a stack of monoclinic HfO2(001) between Ti3AlC(001) electrodes, interface 2
functional: DFT-r2SCAN
remark: one small model of the interface
n_Al-Hf (areal density of electrode-to-oxide bonds): 2.3 per nm²
⟨d(Al-Hf)⟩ for bonds from the electrode to the oxide: 3.01 Å
n_Al-O (areal density of electrode-to-oxide bonds): 3.0 per nm²
⟨d(Al-O)⟩ for bonds from the electrode to the oxide: 1.90 Å
n_Ti-Hf (areal density of electrode-to-oxide bonds): 0.8 per nm²
⟨d(Ti-Hf)⟩ for bonds from the electrode to the oxide: 3.27 Å